| formula | symmetry | theory | result |
|---|---|---|---|
| Zr6SiAs2 | P-62m, hexagonal | r²SCAN | states at the Fermi level per eV per atom of its element (Zr 4d) 0.37; states at the Fermi level per eV per atom of its element (Si 3p) 0.044; states at the Fermi level per eV per atom of its element (As 4s) 0.002; states at the Fermi level per eV per atom of its element (As 4p) 0.043 |
| Ni8RhIr2 | C2/m, monoclinic | r²SCAN | states at the Fermi level per eV per atom of its element (Ni 3d) 1.04; states at the Fermi level per eV per atom of its element (Rh 4d) 0.83; states at the Fermi level per eV per atom of its element (Ir 5d) 0.76 |
| Ti3Si | Pmmn | r²SCAN | states at the Fermi level per eV per atom of its element (Ti 3d) 0.74; states at the Fermi level per eV per atom of its element (Si 3p) 0.067 |
| Ag8Al2Sn | C2/m, monoclinic | r²SCAN | states at the Fermi level per eV per atom of its element (Ag 4d) 0.049; states at the Fermi level per eV per atom of its element (Al 3p) 0.44; states at the Fermi level per eV per atom of its element (Sn 5s) 0.072; states at the Fermi level per eV per atom of its element (Sn 5p) 0.56 |
| TiAlGe | P4/nmm, tetragonal | r²SCAN | states at the Fermi level per eV per atom of its element (Ti 3d) 1.08; states at the Fermi level per eV per atom of its element (Al 3p) 0.099; states at the Fermi level per eV per atom of its element (Ge 4s) 0.012; states at the Fermi level per eV per atom of its element (Ge 4p) 0.18 |
| BaSr3Mg8 | R3m | r²SCAN | states at the Fermi level per eV per atom of its element (Ba 5d) 1.53; states at the Fermi level per eV per atom of its element (Sr 4d) 1.22 |
| Rb5PtAs2 | P63/mmc, hexagonal | r2SCAN+rVV10 | states at the Fermi level per eV per atom of its element (Pt 5d) 0.56; states at the Fermi level per eV per atom of its element (As 4s) 0.003; states at the Fermi level per eV per atom of its element (As 4p) 0.61 |
| Ag2Au4Ga3 | Cmce | r²SCAN | states at the Fermi level per eV per atom of its element (Ag 4d) 0.049; states at the Fermi level per eV per atom of its element (Au 5d) 0.098; states at the Fermi level per eV per atom of its element (Ga 4s) 0.11; states at the Fermi level per eV per atom of its element (Ga 4p) 0.43 |
| Rh2Pt9Au | P4/mmm, tetragonal | r²SCAN | states at the Fermi level per eV per atom of its element (Rh 4d) 1.59; states at the Fermi level per eV per atom of its element (Pt 5d) 1.04; states at the Fermi level per eV per atom of its element (Au 5d) 0.37 |
| MgIrAs | P-62m, hexagonal | r²SCAN | states at the Fermi level per eV per atom of its element (Ir 5d) 0.32; states at the Fermi level per eV per atom of its element (As 4s) 0.030; states at the Fermi level per eV per atom of its element (As 4p) 0.22 |
| TiNbMo | Fmm2, orthorhombic | r²SCAN | states at the Fermi level per eV per atom of its element (Ti 3d) 1.49; states at the Fermi level per eV per atom of its element (Nb 4d) 0.88; states at the Fermi level per eV per atom of its element (Mo 4d) 0.69 |
| EuPdCd | Pnma, orthorhombic | r²SCAN | states at the Fermi level per eV per atom of its element (Eu 5d) 0.56; states at the Fermi level per eV per atom of its element (Eu 4f) 0.51; states at the Fermi level per eV per atom of its element (Pd 4d) 0.12; states at the Fermi level per eV per atom of its element (Cd 4d) 0.007 |